Within r²SCAN, Zn2Ca2Sr [Cmmm, orthorhombic] is found to have an enthalpy of formation of -0.2 eV/atom.
Sn4SbTe3 [R-3m, rhombohedral] was studied in r2SCAN+rVV10, where its enthalpy of formation equals -0.2 eV/atom.
FeMgBr4 [P-1, triclinic] was studied in r2SCAN+U, where its enthalpy of formation equals -1.3 eV/atom.
Within r²SCAN, BeZr3O [Cmcm, orthorhombic] is found to have an enthalpy of formation of -1.3 eV/atom.
Within r2SCAN+rVV10, Ga2MgH2F6 [C2/m, monoclinic] is found to have an enthalpy of formation of -2.4 eV/atom.
Mg3Se4O10Cl2 [C2/m, monoclinic] was studied in r2SCAN+U, where its enthalpy of formation equals -1.6 eV/atom.
Pt2Sc3 [P4/mbm, tetragonal] was studied in r2SCAN+rVV10, where its enthalpy of formation equals -1.1 eV/atom.
ZrAgF6 [I4/m, tetragonal] was studied in HSE06, where its enthalpy of formation equals -2.9 eV/atom.